the reaction Al(Me-amd)I2* → AlI2* + Me-amd* on Al/Ir-terminated IrAl(110) (Me-amd: N,N'-dimethylacetamidinate) was studied in harmonic transition-state theory on r²SCAN+rVV10//rev-vdW-DF2 (remark: the same calculation in rev-vdW-DF2 missed its lab check on barriers; an adsorbate has partly split), where its log₁₀ of the forward rate constant kf (s⁻¹) at 200 °C equals 9.3, its log₁₀ of the forward rate constant kf (s⁻¹) at 300 °C equals 10.0 and its log₁₀ of the forward rate constant kf (s⁻¹) at 400 °C equals 10.4.
The band of the antisymmetric deformation of CH3 bonded to Si (6 modes per cell) at the reacting site after the step O-H* + SiMe3(NMe2) → O-SiMe3* + HNMe2 on Si(100)-(2×1), with one OH and one H on each dimer, and every OH on the same side of the row (1.2 nm² cell) was studied in rev-vdW-DF2 (remark: the product may have lower forms), where its intensity-weighted centroid of the harmonic frequencies equals 1408 cm^-1.
Within r²SCAN+rVV10, a freestanding 2H-phase WSe2 monolayer with one W atom replaced by Nb under 4% in-plane biaxial tension (remark: not checked against measurements) is found to have a charge-neutral formation energy with respect to bcc niobium and bcc tungsten of -1.37 eV.
Within ωB97M-V//ωB97X-D3(BJ), gaseous HfCl3I (name: trichloroiodohafnium) is found to have an energy of the optimised cation relative to the vertically ionised molecule of -0.41 eV and an anion energy change on optimisation from the neutral molecule's geometry of -0.53 eV.
An In atom (bonded to 6 O; 3.86 Å from the defect) at an O vacancy (charge 0; the missing O was bonded to 1 In, 1 Ga and 2 Zn; nearest metals In at 1.5 Å, Ga at 1.8 Å, Zn at 1.8 Å, Zn at 2.8 Å and Ga at 3.7 Å) in amorphous In-Ga-Zn oxide (In:Ga:Zn = 2:1:1) was studied in DFT (r2SCAN) (remark: not checked against measurements; a learned potential made the glass; with the core hole its sign may differ), where its initial-state In 1s core-level binding energy shift relative to the In average in the defect-free film equals 0.15 eV and its change in the atom's initial-state In 1s binding energy on introducing the defect equals -0.04 eV.
Within harmonic transition-state theory on r²SCAN+rVV10//rev-vdW-DF2, CH3CHC* → CH2CHC* + H* on the Si-terminated NiSi2(111) surface (remark: the same calculation in rev-vdW-DF2 missed its lab check on barriers) is found to have a log₁₀ of the forward rate constant kf (s⁻¹) at 200 °C of 2.5, a log₁₀ of the forward rate constant kf (s⁻¹) at 300 °C of 4.4, a log₁₀ of the forward rate constant kf (s⁻¹) at 400 °C of 5.7 and a log10 of the site-normalized backward rate constant in s⁻¹ at unit coverages, 300 °C of 2.2.
Within r²SCAN + T-matrix and Boltzmann transport, interstitial Li in alpha-Ga2O3 (space group R-3c) (charge +1, no free-carrier scattering, 1e20 defects/cm³) (remark: this method missed its lab check on dopants that give free carriers; the defect's scattering is probably a little low) is found to have a 300 K lattice thermal conductivity k⊥c of 15.1 W/m·K and a lattice thermal conductivity along the c axis at 300 K of 15.9 W/m·K.
Within hybrid DFT (HSE06), interstitial oxygen near the interface between amorphous Al2O3 and the underlying amorphous InGaZn4O7 (within amorphous InGaZn4O7, 2.5 Å off interface 2, attached to 3 In in charge state q = 0, to 3 In in charge state q = -2) (remark: one site in one model; the glass itself may hold the carrier; includes a wider rearrangement of the stack; the defect moves or rebonds away from this site; not converged with the cell's size; this method missed its lab check; includes rebonding) is found to have a ΔQ (0/-2) of 21.8 amu^½ Å.
H at the Σ5 (001) twist grain boundary in fcc Cu (solute coverage of one atom per 0.64 nm²) was studied in DFT (PBEsol) (remark: the same calculation in r2SCAN missed its lab check), where its segregation energy at the most stable site, relative to an interstitial site in bulk Cu (negative = favorable segregation) equals -0.13 eV.
Interstitial F next to interstitial H in InGaZnO4 (space group P2/m) (Ga and Zn ordered in rows, charge 0) was studied in DFT (r2SCAN) (remark: such values missed their lab check, which had only other elements), where its Zn 2p EB(defective) − EB(pristine) in the initial-state picture for an atom 1.9 Å from the defect centre equals 0.31 eV, its Ga 2p EB(defective) − EB(pristine) in the initial-state picture for an atom 1.9 Å from the defect centre equals -0.15 eV, its Zn 2p EB(defective) − EB(pristine) in the initial-state picture for an atom 3.0 Å from the defect centre equals -0.41 eV, its In 3d EB(defective) − EB(pristine) in the initial-state picture for an atom 3.0 Å from the defect centre equals 0.23 eV, its Ga 2p EB(defective) − EB(pristine) in the initial-state picture for an atom 3.1 Å from the defect centre equals 0.04 eV and its Ga 2p EB(defective) − EB(pristine) in the initial-state picture for an atom 4.7 Å from the defect centre equals -0.28 eV.
Within ωB97M-V/SMD//B3LYP-D4 with no outer waters, the singly charged C6H5O anion in the aqueous phase (singlet; ligand, in any protonation state: phenolate) is found to have a HOMO eigenvalue of -7.288 eV, a LUMO energy level (E_LUMO, potentially a diffuse state) of 1.332 eV, a ΔG_solv (implicit solvent) of -264.6 kJ/mol and a magnitude of the dipole moment with the center of mass as origin of 8.32 D.
N at the Ir Σ3 (111)[1-10] symmetric tilt GB (fcc) (Ir-site substitution, d = 0.4 Å from the GB plane, GB area per solute 0.77 nm²) was studied in DFT (r2SCAN) (remark: this method missed its lab check; the solute relaxes over 1 Å off that site), where its E_seg relative to an interstitial site in bulk Ir (negative if bound) equals 0.73 eV.